Calculated properties

ScCo (Pm-3m), (100) surface, ending in Co over Sc and, on the other side, ending in Sc over Co | r²SCAN | avg. surface energy γs 2.16 J m-2 | half the trace of the mean surface stress tensor (tensile positive) 0.4 N/m
Ag2ZnSnS4 (silver zinc tin sulfide) (I-42m), (101) slab, Ag-terminated, with S beneath and, on the other side, S-terminated, with Sn beneath | r²SCAN | avg. surface energy γs 0.57 J m-2 | half the trace of the mean surface stress tensor (tensile positive) 0.4 N/m